Q: What does rev-vdW-DF2 give for Co(CH2CHCH)(CO)3 on the mixed cobalt/silicon-terminated CoSi2 (110) surface?
A: The nearest surface Si distance from adsorbate Co is 2.44 Å, the shortest cobalt-cobalt bond from adsorbate to surface is 2.62 Å, the nearest surface Si distance from adsorbate C is 1.93 Å, the nearest surface Co distance from adsorbate C is 1.84 Å, the nearest surface Si distance from adsorbate O is 1.87 Å and the r_max(Co–C), adsorbate-internal bonds is 2.15 Å.